First-principles data

When the gas-phase insertion Ru(CH3)Cp(CO)2 + SiF2 → Ru(SiF2CH3)Cp(CO)2 is calculated with r2SCAN-D4//ωB97X-D3(BJ) (remark: the same calculation in ωB97M-V missed its lab check on activation energies; one step's saddle wasn't found in DFT), the singlet TS enthalpy at 298 K with respect to the isolated reactants (step 1 of 2) is 51.6 kJ/mol.
When Cr on Mo's site beside an adatom of H in free-standing monolayer 2H-MoTe2 is calculated with HSE06 (remark: the same atoms are lower as another defect; such sites, shapes and spins missed their lab check), the H–Te bond length to the nearest neighbor (q = -1) is 1.70 angstrom, the vertical height of H above the outermost atomic layer of the monolayer, charge state -1 is 1.32 angstrom, the Bader net charge on hydrogen in charge state -1 is -0.25 e, the Cr–Te bond length to the nearest neighbor (q = -2) is 2.62 angstrom, the Bader net charge on chromium in charge state -2 is 0.87 e and the H–Te bond length to the nearest neighbor (q = -2) is 1.70 angstrom.
When an In atom (bonded to 5 O; 3.57 Å from the defect) at an O vacancy with one H 3.5 Å away (charge -1; as H on metal; the missing O was bonded to 2 In and 1 Ga; the metals nearest to the vacant site are In at 1.7 Å, In at 1.8 Å, In at 2.1 Å, In at 3.0 Å and In at 3.6 Å) in non-crystalline In–Ga–Zn oxide with [In]:[Ga]:[Zn] = 4:1:1 is calculated with HSE06 on r2SCAN geometries (remark: such values missed their lab check, which had only other elements; a learned potential made the glass; it may ionize in a larger cell; metals trap two of the electrons, and in HSE06 such forms are almost never as stable as charge +1), the ¹¹⁵In quadrupole coupling C_Q (eQV_zz/h) is 218 MHz.
When the band of the up-and-down vibration of H bonded to three Ru (the lower in wavenumber of 2 such; one mode per cell) at the reacting site after the step SiH2* → SiH* + H* (earlier: SiH4 dissociates at its bond to H, then the fragment gives H to the face) on pristine Ru(0001) slab (supercell cross-section 1.0 nm²) is calculated with r2SCAN+rVV10 (remark: such values missed their lab check in r2SCAN+rVV10; one H had left the Si atom beforehand, which the equation doesn't show; the product may have lower forms), the ω_harm is 1155 1/cm and the harmonic wavenumber after deuteration (H → D) is 817 1/cm.
When NH2 adsorbate on bixbyite In2O3(111) bearing 3.4 bridging F per nm² from fluorination (molecular adsorption, coverage 0.56 nm⁻²) is calculated with rev-vdW-DF2//r2SCAN+rVV10 (remark: not checked against measurements), the electronic adsorption energy ΔE_ads, exothermic negative is -1.09 eV.
We ran r2SCAN on Be diffusing by the vacancy mechanism in PtAl2 [Fm-3m, no. 225] (Al sublattice, paired with V_Al, rich limits at the elemental references or the onset of spontaneous vacancy formation, other compounds not considered) (remark: this method missed its lab check; diffusion in real samples may be far faster) and found that its activation energy for diffusion including vacancy formation in the platinum-rich limit is 1.95 eV and its activation energy for diffusion including vacancy formation in the aluminum-rich limit is 3.40 eV.
When the Si–F complex (Si_C–F_i) in 4H-SiC [P6_3mc, no. 186] (quasi-cubic (k) C site, total magnetic moment 1 μB for q = +2 and 0 μB for q = +1, metastable configuration for q = +2) is calculated with DD-r2SCAN (remark: one charge is never the lowest (negative U); such barriers missed their lab check, and real ones can be far lower), the ΔEb for hole capture, q = +1 (classical, from potential energy curves along the configuration coordinate) is 0.01 eV and the nonradiative hole capture barrier in the Marcus approximation, charge state +1 before capture is 0.02 eV.
When the reaction HfCpN* + H* → HfN* + CpH* on Hf/N-terminated HfN(100) is calculated with harmonic transition-state theory on RPBE//rev-vdW-DF2 (remark: the saddle is only one stage's, and another may be higher; DFT didn't follow the whole path), the log10(kf/s⁻¹) at 200 °C, per site at unit coverages is -11.9, the log10(kf/s⁻¹) at 300 °C, per site at unit coverages is -7.6, the log10(kf/s⁻¹) at 400 °C, per site at unit coverages is -4.7 and the log10(k_rev/s⁻¹) at 300 °C, per site at unit coverages is 6.5.